LAK on r2SCAN geometries gives a Ga atom (bonded to 5 O; 3.60 Å from the defect) at an O vacancy (charge 0; the missing O was bonded to 2 In and 1 Zn; nearest metals In at 2.0 Å, Zn at 2.3 Å, In at 2.6 Å, Zn at 2.6 Å and In at 3.0 Å) in amorphous phase of In-Ga-Zn-O with 2:1:3 cation stoichiometry (remark: such values missed their lab check; a learned potential made the glass; it may ionize in a larger cell) a C_Q(⁷¹Ga) of -12.3 MHz.

LAK on r2SCAN geometries gives a Ga atom (bonded to 4 O; 3.60 Å from the defect) at an O vacancy (charge +2; the missing O was bonded to 3 Ga; nearest metals Ga at 1.8 Å, Ga at 2.5 Å, Ga at 2.5 Å, Ga at 2.5 Å and Ga at 3.1 Å) in Ga2O3 in the amorphous phase (remark: such values missed their lab check; a learned potential made the glass; includes a lasting rearrangement of the glass; the sign means little, as η is near 1) a C_Q(⁷¹Ga) of 18.6 MHz.